DFT results

Al$_{5}$N$_{2}$P$_{2}$As in No. 160, -3% uniaxial strain along [1-100] / DFT (PBEsol) (remark: without LO-TO splitting) / highest phonon wavenumber at q = 0 (without LO–TO splitting) 700 cm^-1
Cd$_{2}$PbS$_{2}$Se in No. 1, on the lattice of Cd2HgS2Se / DFT (r2SCAN) (remark: without LO-TO splitting) / highest phonon wavenumber at q = 0 (without LO–TO splitting) 268 cm^-1
VRuPtAu in No. 47, +1.5% biaxial strain in the (100) plane / DFT (r2SCAN) (remark: doubtful; without LO-TO splitting) / highest phonon wavenumber at q = 0 (without LO–TO splitting) 203 cm^-1
Ba$_{3}$La in No. 225 / DFT (PBEsol) (remark: without LO-TO splitting) / highest phonon wavenumber at q = 0 (without LO–TO splitting) 73 cm^-1
NaInBr$_{4}$ in No. 82 / PET-OMat-S+D3(BJ) (machine-learned potential) (remark: without LO-TO splitting) / highest phonon wavenumber at q = 0 (without LO–TO splitting) 225 cm^-1
Al$_{4}$P$_{2}$AsSb in No. 38 / DFT (PBEsol) (remark: without LO-TO splitting) / highest phonon wavenumber at q = 0 (without LO–TO splitting) 412 cm^-1
Nb$_{2}$RuCu in No. 65 / DFT (PBEsol) (remark: without LO-TO splitting) / highest phonon wavenumber at q = 0 (without LO–TO splitting) 254 cm^-1
SrMgZn$_{2}$F$_{8}$ in No. 65, +0.8% biaxial strain in the (001) plane / DFT (PBEsol) (remark: without LO-TO splitting) / highest phonon wavenumber at q = 0 (without LO–TO splitting) 484 cm^-1